{"formula": "wurtzite HgTe", "xc": "PBEsol", "E_form [eV per atom]": -0.16, "expt.": "HgTe (F-43m): formation enthalpy = -7.6 kcal/mol (298 K)"}
{"formula": "rhombohedral As8Te3", "sg": "#166", "xc": "r²SCAN", "remark": "doubtful: it includes the strain energy of another functional's geometry", "E_form [eV per atom]": 0.05}
{"formula": "Cr2PdB2", "sg": "Immm", "xc": "vdW-DF-cx", "remark": "not the ground state; doubtful: it includes the strain energy of another functional's geometry", "E_form [eV per atom]": -0.16}
{"formula": "rhombohedral BiInSeTe", "sg": "#160", "xc": "SevenNet-0 (machine-learned potential)", "remark": "doubtful: it relaxed to a cell whose proportions differ from the given one's by over 8%", "E_form [eV per atom]": -0.34}